DFT results

| crystal | symmetry | case | method | strain-induced change in total energy [meV per atom] | avg. in-plane stress (+ = tension) [GPa] |
|---|---|---|---|---|---|
| orthorhombic Sr<sub>4</sub>In<sub>2</sub>Zn<sub>6</sub>Sn<sub>3</sub>Ge<sub>5</sub> | Fmm2 | (001) plane strained biaxially by +1.5%, remaining dimensions unchanged | PET-OMat-S (machine-learned potential) | 3.154 | 1.377 |